Compound; Symmetry; Method; Result
Y5SeS5; No. 12; r2SCAN; "interband imaginary permittivity ε″ at 3 eV 0.57; interband imaginary permittivity ε″ at 5 eV 5.6"
Sr3Pt2Ge4; C2/m; r2SCAN; "mean Sr Bader volume 19.5 Å^3; mean Pt Bader volume 30.7 Å^3; mean Ge Bader volume 25.3 Å^3"